Q: What does HSE06-D3(BJ)//r2SCAN+rVV10 give for the reaction [C2H3O2]* + CoCp(CO)2 → [C2H3O2]Co(C5H5)(CO)* + CO (CoCp(CO)2 = dicarbonyl(cyclopentadienyl)cobalt) at a full inhibitor layer of acetic acid (bound by AcOH + OH* → C2H3O2* + H2O; 3.4 per nm²), less one molecule per cell, on amorphous SiO2 with 4.1×10¹⁴ OH/cm² (surface cell area 1.45 nm²) (remark: not checked against measurements; a structure isn't fully relaxed; one patch of a glass that a learned potential made; the slab has a lower form)?
A: The overall energy change of reaction from isolated reactants to isolated products is 1.11 eV.

Q: What does ωB97M-V//r2SCAN+rVV10 give for H2 adsorbed on Si(100)-(2×1), with one H on each dimer atom, carrying the product of Si-H* + MoCp2H2 → Si-MoH2(C5H5)* + CpH (surface cell area 1.18 nm²) (remark: not checked against measurements; the precursor's own reaction is doubtful)?
A: The ΔE_ads for the molecularly adsorbed state (negative = stable) is -0.05 eV.

Task: estimate the r2SCAN+rVV10 result for the reaction Ru(tmm)(CO)3 → Ru(tmm)(CO)2* + CO (Ru(tmm)(CO)3 = tricarbonyl(trimethylenemethane)ruthenium) at a full inhibitor layer of 3-hexyne (bound by hexyne + H* → C6H11*; 3.1 per nm²) on TiN(111), with a full layer of O in the places of the next N, and H on one O in three (1.62 nm² cell) (remark: not checked against measurements; from a constrained structure, not a true saddle).
Answer: ΔETS (vs. separated reactants) 5.30 eV, activation energy Ea referenced to the adsorbed state 5.75 eV and inhibitor-induced shift in transition-state energy (inhibited minus uninhibited surface, each at its best site) 4.21 eV

Q: What does optB88-vdW//r2SCAN+rVV10 give for HfCl4 adsorbed on a full inhibitor layer of (dimethylamino)trimethylsilane (bound by SiMe3(NMe2) + H* → SiC3H9* + C2H7N; 3.1 per nm²), less one molecule per cell, on surface-hydroxylated (-111)-oriented monoclinic HfO2 carrying 2.3 terminally bound and 2.3 bridged OH per nm² (surface cell area 1.31 nm²) (remark: not checked against measurements; the reference layer relaxed to a lower form)?
A: The ΔE_ads for the molecularly adsorbed state (negative = stable) is -2.23 eV.

Task: estimate the transition-state theory on rev-vdW-DF2//r2SCAN+rVV10 result for HfCl4 adsorbed on a full inhibitor layer of butanethiol (bound by BuSH → C4H9S* + ½ H2; 5.7 per nm²), less one molecule per cell, on ruthenium (0001) surface with an ordered (2×2) oxygen adlayer in hcp hollows at 1/4 monolayer coverage (1.76 nm² periodic slab, gas held at 10 Pa) (remark: not checked against measurements; the reference layer relaxed to a lower form; with estimated vibrations).
Answer: log10 θ_mol,eq (fractional, non-reactive) at 250 °C -10.2

Task: estimate the r2SCAN+rVV10 result for the reaction Hf(MeCp)2Me2 → C14H19Hf* + H* (by C-H scission; Hf(MeCp)2Me2 = dimethylbis(methylcyclopentadienyl)hafnium) at a full inhibitor layer of butanethiol (bound by BuSH → C4H9S* + ½ H2; 6.1 per nm²), less one molecule per cell, on clean Cu(111) (surface cell area 1.48 nm²) (remark: an unconfirmed saddle).
Answer: atoms-in-molecules (AIM) charge of the reacting C atom at the transition state -0.07 e and atoms-in-molecules (AIM) charge of the reacting H atom at the transition state -0.21 e

Task: estimate the ωB97M-V//r2SCAN+rVV10 result for the reaction N-H* + MoCp2H2 → N-MoH2(C5H5)* + CpH (MoCp2H2 = bis(cyclopentadienyl)dihydridomolybdenum) at a full inhibitor layer of acetic acid (bound by AcOH + NH2* → C2H3O2* + NH3; 4.3 per nm²), less one molecule per cell, on a-Si3N4 surface bearing 4.3 NH2 groups and 4.3 NH groups per nm² (surface cell area 1.16 nm²) (remark: not checked against measurements; its edge-sharing tetrahedra may be unusually reactive; one patch of a glass that a learned potential made; the slab has a lower form).
Answer: ΔETS (vs. separated reactants) 2.99 eV, activation energy Ea referenced to the adsorbed state 4.00 eV, inhibitor-induced shift in transition-state energy (inhibited minus uninhibited surface, each at its best site) 1.20 eV, E(adsorbed products) − E(separated reactants) 2.08 eV and overall energy change of reaction from isolated reactants to isolated products 2.37 eV

Q: What does transition-state theory on optB88-vdW//r2SCAN+rVV10 give for the reaction Ru(acac)3 → C15H20O6Ru* + H* (by C-H scission; Ru(acac)3 = tris(acetylacetonato)ruthenium) on bare Co(0001) (1.47 nm² cell, gas at 10 Pa) (remark: r2SCAN+rVV10 missed its lab check on sticking probabilities; a higher saddle may lie on the way; crowded by its periodic images; the adsorbed molecule has a nearly broken bond; with estimated vibrations)?
A: The Arrhenius Ea of the reaction from the adsorbed state at 250 °C is 1.02 eV and the lg(k/s⁻¹) for the reaction starting from the adsorbed state, 250 °C is 1.8.